First-principles data

amorphous phase of InGaZnO4 (270 K/ps quench), O atom (bonded to 2 In and 2 Zn at 2.05 to 2.16 Å), defect-free quenched configuration #4 by HSE06 on r²SCAN geometries (remark: such values missed their lab check; a learned potential made the glass) → quadrupole coupling C_Q of ¹⁷O 3.41 MHz